Computed values

compound, symmetry, system, theory, result
In4N3As, Amm2, (010)-plane biaxial strain: +1%, LAK, density of states within about 0.2 eV of the Fermi level 0.099 states/eV per atom
H2MnFeO4, Pmc21, -, SCAN, magnetic moment 0.12 μB/atom